formula & space group & method & remark & mixing energy relative to Al₄NP₂As and Al₄NP₂Sb in the Pmm2 structure [meV/atom] \\
\hline
Al8N2P4SbAs & Amm2 & HSE06 hybrid DFT & doubtful: it includes the strain energy of another functional's geometry & 5.472 \\